DFT results

| compound | space group | functional | electronic density of states near the Fermi level (within about 0.2 eV) [states/eV per atom] |
|---|---|---|---|
| AlAg | P3̄m1 | rSCAN | 0.269 |